First-principles data

When CdGeZn2Sn2O8 (C2/m) is calculated with PBE (remark: doubtful: it includes the strain energy of another functional's geometry), the mixing enthalpy with respect to Imma CdZnSnO4 and Imma GeZnSnO4 is -8.978 meV/atom.